{"compound": "clean Ta(110) surface", "system": "surface Ta atom (bonded to 10 Ta, and to O of the adsorbate; 0.1 Å above the adsorbate-free surface's top heavy atom; one of 2 alike) beside intact adsorbed EtOH, adsorption density 0.81 nm⁻²", "method": "r²SCAN ΔSCF on r²SCAN+rVV10 geometries", "remark": "at best metastable, as a reacted form is lower", "Ta 4f7/2 BE (vs. E_F, one-point calibration to experiment) [eV]": 22.08, "Ta 4f7/2 binding energy shift relative to the substrate peak [eV]": 0.52, "initial-state term of ΔE_B(Ta 4f7/2) relative to the substrate line [eV]": 0.65, "relaxation contribution to the Ta 4f7/2 chemical shift with respect to the substrate peak [eV]": -0.13}